Computed values

formula  case  method  remark  result
cubic GaAs  (Sn_{Ga}–v_{As}) defect complex, charge +1, spin 1/2, about Cs symmetry, nucleus: As with 4 Ga at 2.44 to 2.50 Å, 2.5 Å from the atom with the most spin  PBEsol on HSE06 geometries  this charge is never the stable one  quadrupole coupling eQVzz/h of ⁷⁵As 21.4 MHz; net spin on the atom (in its Voronoi cell) 0.048 electrons
Pca2₁ Hf0.5Zr0.5O2 with Mg on 3.12% and Ta on 6.25% of the cation sites  at zero stress, single quasirandom Zr15Hf14Ta2MgO64 supercell without domain walls, tensor axes: 1 long axis, 3 along P (P = 0 in fluorite)  LDA  not checked against measurements  elastic constant C44 89 GPa; elastic constant C55 94 GPa; elastic constant C66 132 GPa
AlI3* → AlI2* + I* on the Al-terminated Al3Ti(110) surface with 3.6 CH3CH(CH3)O/nm² preadsorbed  cell cross-section 1.4 nm^2  RPBE//rev-vdW-DF2  the layer rearranges into a higher form than its reference, and a lower one may exist; an adsorbed state may be short-lived; it may split as it lands; the saddle has no imaginary mode on a rigid slab; the reactant is unbound in this method, so this means little; the top lies below the separated reactants or products  activation barrier from the adsorbed reactant -0.16 eV
a-In–Ga–Zn–O with cation ratio In:Ga:Zn = 3:2:1  O atom (bonded to 2 In and 1 Ga; 3.01 Å from the defect) at an O vacancy (charge 0; the missing O was bonded to 1 In and 2 Ga; nearest metals Ga at 1.5 Å, Ga at 1.7 Å, In at 2.7 Å, Ga at 3.3 Å and Zn at 3.6 Å)  r²SCAN  not checked against measurements; a learned potential made the glass; with the core hole its sign may differ  initial-state O 1s binding-energy shift (relative to its element's mean in the defect-free film) -0.27 eV; initial-state O 1s binding-energy shift (relative to the same atom without the defect) -0.12 eV
the reaction CFO* → CF* + O* on Ir(100)  -  harmonic transition-state theory on rev-vdW-DF2  this method missed its lab check on barriers  log10 of the forward rate constant in s⁻¹ (200 °C) 4.8; log10 of the forward rate constant in s⁻¹ (300 °C) 6.2; log10 of the forward rate constant in s⁻¹ (400 °C) 7.1; log10 of the backward rate constant in s⁻¹ (300 °C, per site at unit coverages) 5.6
otherwise hydrogen-terminated Ge(110) surface  band of the antisymmetric B-H stretch of BH2 bonded to two Ge (one mode per cell) at the reacting site after the step B2H6(g) → BH3* + BH3(g) (at two bonded surface atoms (bare Ge and bare Ge)), supercell cross-section 1.4 nm²  rev-vdW-DF2  not checked against measurements; the product may have lower forms  infrared intensity (per cell, field normal to the surface) 2.6 km/mol
amorphous indium gallium oxide with an atomic In:Ga ratio of 1:5  O atom (bonded to 3 Ga; 3.14 Å from the defect) at an O vacancy with one H 4.1 Å away (charge +1; as H on metal; the missing O was bonded to 3 Ga; the metals nearest to the vacant site are Ga at 2.2 Å, Ga at 2.6 Å, Ga at 2.9 Å, Ga at 3.1 Å and Ga at 3.1 Å)  r²SCAN  such values missed their lab check; a learned potential made the glass  quadrupole coupling C_Q of ¹⁷O 5.12 MHz; field-gradient asymmetry η 0.41
organosilicate glass (SiCOH) with CH2 as a quarter of its bridges (modelled as Si32C16O48H32)  reaction Si-O + CH3OH → Si-OCH3 + H-O of one molecule with one Si-O bond, at one 1.64 Å bond picked for a low transition state, with the attacked Si bonded to 3 O and 1 C, and the leaving O to 2 Si at an angle of 131° to the bond, in the product  r²SCAN+rVV10  the glass is a bond-switching model  Bader charge of the attacked Si 3.14 e; Bader charge of the leaving O -1.49 e; Bader charge of the molecule's O -1.39 e; Bader charge of the transferred H 0.66 e